Computed values

- Zr2NbCN2 [P-3m1]: PET-OMat-S (machine-learned potential) cell volume per atom 12.0 Å^3/atom
- MgPb2SnSe4 [Cmmm]: PET-OMat-S (machine-learned potential) cell volume per atom 27.5 Å^3/atom